{"compound": "amorphous SiO2 (4.1 OH/nm²)", "system": "etch step (*O)SiF3 + HF(g) + NH3(g) → *OH + NH3(g) + SiF4(g) (HF breaking the last Si-O back bond, with NH3 as the proton's relay; once the site has reacted with 2 HF), Si site, starting bonds (Å): F 1.57, F 1.57, F 1.57, O 1.59, cell 1.45 nm²", "method": "r2SCAN+rVV10", "remark": "this method missed its lab check on barriers; a higher saddle may lie on the way; a lower path may exist; one patch of a glass that a learned potential made; one site of one small amorphous model; the saddle covers only a later part of the step; the saddle covers only part of the step; the saddle may be that of another motion; the surface is metastable, as it has a lower form", "reverse barrier (from the adsorbed products) [eV]": 0.19}